Computed values

A surface Hf atom (bonded to 6 O and H, and to C of the adsorbate; 1.5 Å below the adsorbate-free surface's top heavy atom) beside intact adsorbed ZrCp(NMe2)3 on bare monoclinic HfO2(-111) (coverage 0.76 per nm²) was studied in PBEsol ΔSCF on r²SCAN+rVV10 geometries (remark: its lab check passed, but had no case like this; less sure for a transition metal in a compound), where its core-level Hf 4f7/2 binding-energy shift (relative to the substrate's own line) equals -0.01 eV.
A surface Ta atom (bonded to 10 Ta, and to B of the adsorbate; level with the adsorbate-free surface's top heavy atom) beside the adsorbed product of the step BCl3 → BCl2* + Cl* on adsorbate-free Ta(110) (areal coverage of 0.81 per square nanometer) was studied in r²SCAN+rVV10 (remark: the product may have lower forms), where its shortest bond length Ta-Ta equals 2.80 Å, its longest bond length Ta-Ta equals 3.28 Å and its bond length Ta-B (to the adsorbate) equals 2.22 Å.
Within r²SCAN+rVV10, a gain peak (mostly the Si-H stretch of SiH bonded to four Mo) in the infrared difference spectrum (after less before, reacting groups only, field normal to the surface, 20 cm-1 line width) of the step SiH3* → SiH2* + H* (earlier: SiH4 dissociates at its bond to H) on adsorbate-free Mo(110) (1.1 nm² surface cell) (remark: such values missed their lab check in r2SCAN+rVV10; the product may have lower forms) is found to have a harmonic wavenumber of 2180 cm-1.
Ge on Si's site next to interstitial N in diamond cubic Si (space group Fd-3m) (net spin 0 μB at charge +1 and 1 μB at charge 0) was studied in DFT-HSE06, where its transition level above valence band (+1/0) equals 0.51 eV and its transition level below conduction band (+1/0) equals 0.63 eV.
Within DD-PBE0 on HSE06 geometries, a nearest-neighbor N_O–W_Hf pair in ordered Hf0.5Zr0.5O2 (space group No. 7) (polar orthorhombic phase, Hf and Zr in alternate (001) planes, charge -1, spin 1, on the O site with 2 Hf and 2 Zr at a mean 2.19 Å, about C1 symmetry, nucleus: Hf with 7 O at 2.05 to 2.27 Å, 3.53 Å from the atom with the most spin) (remark: hardly checked against measurements for such a metal; the isotropic part lacks core polarization) is found to have an isotropic ¹⁷⁷Hf hyperfine coupling a of 4.83 MHz and an axial ¹⁷⁷Hf hyperfine coupling b (A∥ = a + 2b) of 0.30 MHz.
thermal ALD of ScSi on Sc/Si-terminated ScSi(010) (axes c < a < b) from ScCp3, then Si2H6 (doses: 10 Pa for 2 s then 100 Pa for 10 s, with 5 s purges) was studied in a mean-field microkinetic model on r²SCAN+rVV10//rev-vdW-DF2 (worse than guessing on published processes) (remark: this model missed its lab check; the model has no silicide that is richer in Si; the precursor already loosens a ligand as it lands; the model has no sink for the precursor's carbon, so any that stays limits growth; no growth of ScSi, with solid SiC favoured; that may be false, as this functional puts deposition too far uphill), where its net Sc growth per cycle (200 °C) equals 0.00 atoms/nm², its net Sc growth per cycle (300 °C) equals 0.00 atoms/nm² and its net Sc growth per cycle (400 °C) equals 0.00 atoms/nm².
the third transition state in the aqueous cleavage of the Si-Si bond of Si(SiH3)(OH)2-SiH3 (a cluster model of silicon) by water (6 further explicit waters, in pure water, associative path; at this point: H transfer) was studied in ωB97M-V/SMD//B3LYP-D4, where its intrinsic atomic orbital charge on the central Si equals 1.50 e and its intrinsic atomic orbital charge on the leaving Si equals -0.13 e.
Interstitial Co in cubic BAs (space group F-43m) (charge +1, 2 unpaired electrons, no free-carrier scattering, 1e20 defects/cm³) was studied in PBEsol (partly with r²SCAN force constants) + T-matrix and Boltzmann transport (remark: the same calculation in r2SCAN missed its lab check on dopants that give free carriers; leaves out scattering by the defect's spin or reorientation; from a small supercell, whose images affect the defect strongly), where its lattice thermal conductivity at 300 K (free paths limited by boundaries to 20 nm) equals 17.5 W/(m K), its lattice thermal conductivity at 300 K (free paths limited by boundaries to 100 nm) equals 43.9 W/(m K) and its lattice thermal conductivity at 300 K (free paths limited by boundaries to 1000 nm) equals 85.2 W/(m K).
A Zn atom (neighbours O at 1.92, 1.93 and 1.94 Å; H at 1.76 Å; nearest metal Zn at 3.12 Å; 1.76 Å from the defect) at an O vacancy holding two H (charge +2; as one H on metal and a hydroxyl; the missing O was bonded to 2 In, 1 Ga and 1 Zn; nearest metals Zn at 2.0 Å, In at 2.2 Å, In at 2.3 Å, Ga at 2.5 Å and In at 3.4 Å) in amorphous In-Ga-Zn-O (In:Ga:Zn = 1:2:1) was studied in DFT-r2SCAN (remark: such values missed their lab check; a learned potential made the glass), where its quadrupole coupling C_Q of ⁶⁷Zn equals 18.5 MHz and its field-gradient asymmetry η equals 0.49.
Within r²SCAN+rVV10, the reaction Al* + 3 F* + 3 HBr(g) → Al vacancy + AlBr3(g) + 3 HF(g) at a top Al atom (originally bonded to 6 F) on alpha-AlF3 (01-12), 6-fold coordinated site (1.92 nm² supercell) (remark: this method missed its lab check on which materials etch) is found to have an overall reaction energy per atom removed of 6.43 eV.
w-Zn0.67Mg0.33O with 8.33% Sc and 4.17% compensating vacancies on the cation sublattice (zero pressure, one Zn26Mg16Sc4O48 SQS) was studied in r²SCAN+rVV10, where its effective coordination number of O equals 3.8 and its mean bond length of O equals 1.973 Å.
An O atom (bonded to 3 In and 1 Ga; 3.38 Å from the defect) at an O vacancy holding one H (charge -1; as H on metal; the missing O was bonded to 1 In, 1 Ga and 1 Zn; nearest metals Zn at 1.5 Å, Ga at 1.8 Å, In at 2.0 Å, Ga at 2.7 Å and Zn at 3.5 Å) in amorphous In-Ga-Zn oxide (In:Ga:Zn = 2:1:1) was studied in DFT-r2SCAN (remark: not checked against measurements; a learned potential made the glass; the structure isn't a minimum in HSE06; it may ionize in a larger cell; metals trap two of the electrons, and in HSE06 such forms are almost never as stable as charge +1; without the cell's charged background, about 0.2 eV higher per unit of positive charge; with the core hole its sign may differ), where its initial-state O 1s binding-energy shift (relative to its element's mean in the defect-free film) equals 0.23 eV and its initial-state O 1s binding-energy shift (relative to the same atom without the defect) equals 0.00 eV.
The reaction Y(py)* + 3 F* → Y vacancy + YF3(py)(g) (py = pyridine) at a top Y atom (originally bonded to 3 O and 3 F) on surface-fluorinated bixbyite Y2O3(111) (F coverage: 3.1 atoms/nm²) (1.94 nm² supercell) was studied in RPBE//r²SCAN+rVV10 (remark: not checked against measurements; a state may be metastable), where its desorption energy of the etch product equals 4.88 eV.
Within DFT-PBEsol, the band of the bend of OH bonded to Si (mixed with the C-C stretch of CH3 bonded to C; the lower in wavenumber of 2 such; 2 modes per cell) at the reacting site after the step O-SiMe3* + SiH2(NEt2)2 → O-SiH2(NEt2)* + SiMe3(NEt2) (earlier: SiMe3(NMe2) binds at O-H and loses NMe2 as HNMe2) on α-cristobalite SiO2(101) with 4.9 single silanols per nm² (1.6 nm² cell) (remark: not checked against measurements; the product may have lower forms) is found to have an infrared intensity (per cell, field normal to the surface) of 17 km/mol.
One NO molecule in glassy TiSi2O6 was studied in transition-state theory on r²SCAN+rVV10 (remark: not checked against measurements; a learned potential made the glass; the search can miss sites where the gas takes an electron or reacts; may hold only below about 10^5 Pa; uncertain by an order of magnitude or more; a real film may be far more permeable; in some cells the top is approximate, as no saddle converged), where its log10 of the permeability in mol/(m s Pa) (dilute gas, 25 °C, median over 5 cells) equals -28.1.
C-substituted o-HfO2 (Pca2₁, polar) with C on 1.56% of anion sites and compensating vacancies on 1.56% of O sites (unclamped Hf32CO62 supercell, homogeneous polarization inversion that interconverts the polar and nonpolar layers) was studied in DFT-r2SCAN (remark: the same calculation in r2SCAN+rVV10 missed its lab check; another path to the same state is lower; real films switch at far lower fields), where its intrinsic coercive field from the path's steepest slope (forward) equals 12.3 MV/cm and its intrinsic coercive field from the path's steepest slope (backward) equals 12.0 MV/cm.
Ti_i in dysprosium oxide (space group No. 206) was studied in DD-RSH-CAM (remark: a lower state may be missing; less sure for a partly filled d or f shell; the host's gap may be too wide; this method missed its lab check), where its transition level above valence band (+4/+3) equals 3.14 eV, its transition level below conduction band (+4/+3) equals 3.59 eV, its transition level above valence band (+3/+2) equals 3.86 eV, its transition level below conduction band (+3/+2) equals 2.86 eV, its transition level above valence band (+2/+1) equals 5.24 eV and its transition level below conduction band (+2/+1) equals 1.49 eV.
Within r²SCAN+rVV10, an isolated slab with 6 metal-atom layers built from bulk antipolar Pbca ZrO2 in the (001) orientation (indexing cell 10.1 Å × 5.3 Å × 5.1 Å, O-to-NH substitution density of 2 per 53 Å² per side) (remark: not checked against measurements) is found to have a mean bond length in cation layer 1 (counted from the surface, mean of both faces) of 2.081 Å, a mean bond length in cation layer 2 (counted from the surface, mean of both faces) of 2.154 Å and a mean bond length in cation layer 3 (counted from the surface, mean of both faces) of 2.150 Å.
A C atom (bonded to 2 C and N) of intact adsorbed aniline on bare Cu2O(111) surface (areal coverage of 0.81 per square nanometer) was studied in r²SCAN on r²SCAN+rVV10 geometries (remark: another termination may be more stable; the surface is metastable, as it has a lower form; includes a rearrangement of the slab), where its Bader charge of C (ground state) equals 0.15 e.
Within optB88-vdW//rev-vdW-DF2, the reaction Al(C2H5)3I* → Al(C2H5)2I* + C2H5* on Al-terminated D023-ZrAl3(110) (remark: the same calculation in rev-vdW-DF2 missed its lab check; an earlier saddle may be higher; a reactant or product has no intact minimum) is found to have an activation barrier from the adsorbed reactant of 0.41 eV.
Within DFT-PBEsol, polar Pca2₁ ZrO2 with cation-site fractions of 9.38% La and 9.38% V (zero pressure, one Zr26La3V3O64 SQS) (remark: not checked against measurements; the polar phase is strongly distorted; uncertain, as one strain is very soft) is found to have a Hill bulk modulus of 137 GPa and a Hill shear modulus of 60 GPa.
An O atom (bonded to 1 In, 1 Ga and 1 Zn; to 1 In, 1 Ga and 2 Zn without the defect; 2.48 Å from the defect) at an O vacancy (charge 0; the missing O was bonded to 2 In and 2 Zn; nearest metals Zn at 1.4 Å, In at 1.8 Å, Zn at 2.3 Å, In at 3.1 Å and Zn at 3.2 Å) in amorphous In-Ga-Zn oxide (In:Ga:Zn = 1:3:2) was studied in HSE06 on r²SCAN geometries (remark: such values missed their lab check; a learned potential made the glass; the sign means little, as η is near 1), where its quadrupole coupling C_Q of ¹⁷O equals -3.89 MHz.
Within LAK with a full core hole on r²SCAN geometries, an O atom (neighbours Zn at 1.99 Å (which has 4 O), In at 2.09 Å (5 O), In at 2.18 Å (6 O)) in amorphous indium zinc oxide with an atomic In:Zn ratio of 1:2 (defect-free, melt-quenched sample 1, broadened by 1 eV, energy scale aligned to the experimental peak of ZnO) (remark: such values missed their lab check; a learned potential made the glass) is found to have an onset of the O K-edge absorption (where the cross-section reaches 0.25 Mb) of 531.24 eV, a centroid of the O K-edge absorption (over 528 to 548 eV) of 538.15 eV, a peak energy of the O K-edge absorption (1st of 2 peaks) of 533.1 eV and a peak energy of the O K-edge absorption (2nd of 2 peaks) of 538.7 eV.
Within HSE06-D3(BJ)//r²SCAN+rVV10, the reaction N-H* + SiH3Me → N-SiH2Me* + H2 (first ligand exchange) on β-Si3N4(0001) terminated with 6.0 NH2 and 6.0 NH groups per nm² (cell area 1.50 nm²) (remark: not checked against measurements) is found to have an adsorption energy before reaction (negative if bound) of -0.35 eV, a reaction energy (from the separated reactants to the separated products) of -0.71 eV, a reaction energy (from the separated reactants to the adsorbed products, before desorption) of -0.75 eV and a desorption energy of the gaseous product of 0.04 eV.
An O atom (bonded to 1 In, 1 Ga and 1 Zn; 3.81 Å from the defect) at interstitial H (charge -1; as a hydroxyl; nearest metals Zn at 2.4 Å, Zn at 2.5 Å, Zn at 2.5 Å, Ga at 2.5 Å and Zn at 2.9 Å) in amorphous In-Ga-Zn-O (In:Ga:Zn = 1:1:2) was studied in HSE06 on r²SCAN geometries (remark: such values missed their lab check; a learned potential made the glass; it may ionize in a larger cell; metals trap two of the electrons, and in HSE06 such forms are almost never as stable as charge +1), where its quadrupole coupling C_Q of ¹⁷O equals 4.54 MHz.
Within r²SCAN ΔSCF on r²SCAN+rVV10 geometries, a surface O atom (bonded to 2 Al, and to Zr of the adsorbate; 0.2 Å above the adsorbate-free surface's top heavy atom; one of 2 alike) beside reacted ZrCl4 (split into Cl3Zr (on Al and O) and Cl (on Al)) on clean amorphous Al2O3 surface (areal coverage of 0.90 per square nanometer) (remark: its lab check passed, but had no case like this; one small patch, and a learned potential made the glass; other products may be lower) is found to have a core-level O 1s binding energy (from the vacuum level of the adsorbate-free surface, calibrated to one measured line) of 537.22 eV, a core-level O 1s binding-energy shift (relative to the substrate's own line) of 0.35 eV, an initial-state part of the O 1s shift (relative to the substrate's own line) of 0.66 eV and a final-state (screening) part of the O 1s shift (relative to the substrate's own line) of -0.31 eV.
Within RPBE//rev-vdW-DF2, AlH(CH3)2Cl adsorbed on Al/Cu-terminated θ-CuAl2(101) (remark: the same calculation in rev-vdW-DF2 missed its lab check; a bond is so stretched that an adsorbate may be little more than its pieces) is found to have a formation energy (against Al(s), CH4(g), HCl(g) and H2(g)) of -0.18 eV.
A Zn atom (bonded to 4 O; 3.76 Å from the defect) at interstitial H (charge -1; as H on metal; nearest metals Zn at 1.6 Å, Zn at 1.7 Å, Zn at 2.7 Å, In at 2.9 Å and Zn at 3.2 Å) in amorphous In-Zn oxide (In:Zn = 1:3) was studied in HSE06 on r²SCAN geometries (remark: such values missed their lab check; a learned potential made the glass; usually not the lowest form at this charge; includes a lasting rearrangement of the glass), where its quadrupole coupling C_Q of ⁶⁷Zn equals 7.6 MHz.
A nearest-neighbor Si_Al–V_N pair in w-aluminum nitride (charge +1, spin 1/2, about Cs symmetry, nucleus: Si with 3 N at 1.79 to 1.80 Å, part of the defect and with the most spin) was studied in PBEsol on HSE06 geometries (remark: the isotropic part lacks core polarization), where its isotropic ²⁹Si hyperfine coupling a equals -624 MHz and its axial ²⁹Si hyperfine coupling b (A∥ = a + 2b) equals -35.3 MHz.
Within DFT-r2SCAN, a Ga atom (with a share of the trapped electrons; neighbours O at 1.87, 1.89 and 1.94 Å; nearest metal Ga at 2.43 Å; 1.31 Å from the defect) at an O vacancy (charge 0; the missing O was bonded to 3 Ga; nearest metals Ga at 1.3 Å, Ga at 1.8 Å, Ga at 2.9 Å, Zn at 3.4 Å and Ga at 3.5 Å) in amorphous gallium zinc oxide with an atomic Ga:Zn ratio of 2:1 (remark: such values missed their lab check; a learned potential made the glass; includes a lasting rearrangement of the glass; the sign means little, as η is near 1) is found to have a quadrupole coupling C_Q of ⁷¹Ga of 19.8 MHz and a field-gradient asymmetry η of 0.93.
C_O in rutile tin dioxide (space group No. 136) (net spin moment: 1 μB for charge +5, 0 μB for charge +4, metastable defect configuration for charge +5) was studied in DFT-r2SCAN (remark: it has rearranged away from the named sites; one charge is never the lowest (negative U); the same atoms are lower as another defect; an unsure charge correction; one charge would lose its carrier to a band; this method missed its lab check), where its transition level above valence band (+5/+4) equals -0.18 eV and its transition level below conduction band (+5/+4) equals 1.96 eV.
Y on Si's site in 4H-SiC (space group P63mc) (on the quasi-cubic site of Si, net spin 1 μB at charge 0 and 0 μB at charge -1) was studied in DFT-r2SCAN (remark: such values missed their lab check), where its emission width at 0 K (electron capture at charge 0) equals 0.35 eV.